When FeSb2 (iron diantimonide) [No. 58] is calculated with DFT (PBE) (remark: doubtful), the density of states within about 0.2 eV of the Fermi energy is 0.529 states/eV per atom.
When Tc2Al [No. 139] (-1.5% uniaxial strain along [001]) is calculated with optB88-vdW, the density of states within about 0.2 eV of the Fermi energy is 0.576 states/eV per atom, the mean carrier speed at the Fermi energy is 4.296 10⁵ m/s, the strain energy is 1.558 meV/atom and the uniaxial stress (+ tensile, − compressive) is -2.263 GPa.
We ran RPBE on a sheet of NbWS4 and found that its density of states within about 0.2 eV of the Fermi energy is 0.451 states/eV per atom.
When NbTiSiGe [No. 25] is calculated with DFT (PBE), the density of states within about 0.2 eV of the Fermi energy is 0.609 states/eV per atom.
We ran DFT (PBEsol) on Hf3NbN4 [No. 65] and found that its density of states within about 0.2 eV of the Fermi energy is 0.359 states/eV per atom, its G_H is 170.4 GPa, its modulus of elasticity (Hill average) is 428.0 GPa, its ν_VRH is 0.256, its polycrystalline longitudinal sound velocity is 6.398 km/s and its polycrystalline transverse sound velocity is 3.664 km/s.
We ran rSCAN on SiC (carborundum) [No. 156] and found that its density of states within about 0.2 eV of the Fermi energy is 0.233 states/eV per atom.
We ran MS2 on PbSi2 [No. 12] (on the lattice of SnSi2) (remark: doubtful) and found that its density of states within about 0.2 eV of the Fermi energy is 0.030 states/eV per atom.
We ran DFT (PBEsol) on PtPdSi2 [Pmn21] (-3% uniaxial strain along [100], other dimensions held) and found that its density of states within about 0.2 eV of the Fermi energy is 0.231 states/eV per atom, its strain energy is 10.42 meV/atom and its uniaxial stress (+ tensile, − compressive) is -7.675 GPa.
We ran revPBE on Hf3CN2 [Immm] (on the lattice of Nb3CN2) and found that its density of states within about 0.2 eV of the Fermi energy is 0.235 states/eV per atom.
When HfTiV2Si4 [Pm] (+1.5% shear strain between [100] and [010]) is calculated with DFT (PBEsol), the density of states within about 0.2 eV of the Fermi energy is 0.635 states/eV per atom, the strain energy is 1.097 meV/atom and the shear stress component is 1.638 GPa.
We ran DFT (r2SCAN) on fluorite-type AuIn2 and found that its density of states within about 0.2 eV of the Fermi energy is 0.336 states/eV per atom, its mean carrier speed at the Fermi energy is 11.88 10⁵ m/s, its G_H is 22.09 GPa, its modulus of elasticity (Hill average) is 59.85 GPa, its elastic tensor component C11 is 92.94 GPa and its elastic tensor component C12 is 56.58 GPa.
When CuZr [Pm-3m] is calculated with DFT (PBE) (remark: doubtful: the average over energy may be far from the value at the Fermi level itself, and can even change the other way), the density of states within about 0.2 eV of the Fermi energy is 1.372 states/eV per atom.
We ran rev-vdW-DF2 on GeSi3C6 [No. 160] (at 8 GPa) and found that its density of states within about 0.2 eV of the Fermi energy is 0.225 states/eV per atom.
When GeWS2Te2 [P3m1] (on the lattice of SnWS2Te2) is calculated with DFT (PBE), the density of states within about 0.2 eV of the Fermi energy is 0.654 states/eV per atom.
When Fe2PtPdNi4 [No. 38] (-1.5% uniaxial strain along [001], other dimensions held) is calculated with DFT (PBEsol), the density of states within about 0.2 eV of the Fermi energy is 0.834 states/eV per atom, the degree of spin polarisation around E_F is -61.64 %, the largest local magnetic moment (spin contribution) is 2.935 μ_B, the strain energy is 2.700 meV/atom and the uniaxial stress (+ tensile, − compressive) is -4.714 GPa.
When WAl2 [No. 225] (on the lattice of TaAl2) is calculated with DFT (PBE) (remark: doubtful), the density of states within about 0.2 eV of the Fermi energy is 1.225 states/eV per atom.
When HfTaCN [No. 156] is calculated with DFT (PBE), the density of states within about 0.2 eV of the Fermi energy is 0.200 states/eV per atom, the mean carrier speed at the Fermi energy is 4.868 10⁵ m/s, the directionally averaged bare plasma frequency is 3.693 eV, the unscreened plasma energy in the basal plane is 3.049 eV, the unscreened plasma frequency along c is 4.724 eV and the product of resistivity and electron mean free path, averaged over directions is 20.57 10⁻¹⁶ Ω m².
We ran DFT (PBEsol) on Co3Cu3Sb2 [No. 115] and found that its density of states within about 0.2 eV of the Fermi energy is 0.910 states/eV per atom and its degree of spin polarisation around E_F is -48.77 %.
We ran DFT (PBE) on Pd2Ni2AuIn5 [Pm] (remark: doubtful) and found that its density of states within about 0.2 eV of the Fermi energy is 0.404 states/eV per atom.
When Ag4In [P-6m2] (+3.6% biaxial strain in the (0001) plane, other dimensions held) is calculated with DFT (PBEsol), the density of states within about 0.2 eV of the Fermi energy is 0.266 states/eV per atom, the strain energy is 26.43 meV/atom and the average in-plane normal stress (+ tensile, − compressive) is 6.000 GPa.
We ran DFT (LDA) on TaWS2Se2 [No. 187] and found that its density of states within about 0.2 eV of the Fermi energy is 0.478 states/eV per atom.
We ran rev-vdW-DF2 on TiSiC2 [Pmm2] and found that its density of states within about 0.2 eV of the Fermi energy is 0.398 states/eV per atom and its mean carrier speed at the Fermi energy is 4.678 10⁵ m/s.
We ran DFT (PBE) on IrMnSb [No. 216] (on the lattice of NiMnSb) and found that its density of states within about 0.2 eV of the Fermi energy is 0.352 states/eV per atom, its mean carrier speed at the Fermi energy is 4.840 10⁵ m/s, its degree of spin polarisation around E_F is 96.78 % and its largest local magnetic moment (spin contribution) is 3.038 μ_B.
We ran WC on Zr3Mo2N5 [No. 166] (at 2 GPa) and found that its density of states within about 0.2 eV of the Fermi energy is 0.488 states/eV per atom.